Q: What does RPBE//r2SCAN+rVV10 give for the reaction Ca* + 2 F* + 2 pyridine(g) → Ca vacancy + CaF2(py)2(g) (py = pyridine) at a top Ca atom (originally bonded to 7 F) on CaF2(111) surface (surface area of 1.52 nm² per cell) (remark: not checked against measurements)?
A: The total reaction energy per atom removed is 3.28 eV.

Q: What does HSE06-D3(BJ)//r2SCAN+rVV10 give for the reaction Ti* + 4 F* + H(Me2amd)(g) → Ti vacancy + TiF3(Me2amd)(g) + HF(g) (Me2amd = N,N'-dimethylacetamidinate) at a top Ti atom (originally bonded to 4 O and 2 F) on fluorinated anatase TiO2(101), with 10.3 F per nm² (surface area of 1.16 nm² per cell) (remark: r2SCAN+rVV10 missed its lab check on which materials etch)?
A: The total reaction energy per atom removed is 3.97 eV.

Task: estimate the r2SCAN+rVV10 result for the etch reaction SnF4(s) + 3 HCOOH(g) → SnF(HCOO)3(g) + 3 HF(g) of bulk SnF4 (I4/mmm).
Answer: total reaction energy per atom removed 1.51 eV

Q: What does RPBE//r2SCAN+rVV10 give for the reaction Ag* + Cl* + TMEDA(g) → Ag vacancy + AgCl(TMEDA)(g) (TMEDA = tetramethylethylenediamine) at a top Ag atom (originally bonded to 4 Cl) on AgCl(100) surface (surface area of 1.81 nm² per cell) (remark: not checked against measurements; the whole slab distorted, so it may not be the real surface)?
A: The total reaction energy per atom removed is -0.07 eV.